free-standing ZrO₂ slab (parent phase: polar orthorhombic Pca21, orientation: (110), cation layers: 8), c-axis polarization, 1 HF added to each side of the slab, in-plane cell area 37 Å²; r2SCAN+rVV10 (remark: not checked against measurements); interlayer separation Δz between cation planes 1 and 2 (plane 1 at the surface, two-face average): 1.477 Å; interlayer separation Δz between cation planes 2 and 3 (plane 1 at the surface, two-face average): 2.119 Å; interlayer separation Δz between cation planes 3 and 4 (plane 1 at the surface, two-face average): 1.572 Å; interlayer separation Δz between cation planes 4 and 5 (plane 1 at the surface, two-face average): 2.072 Å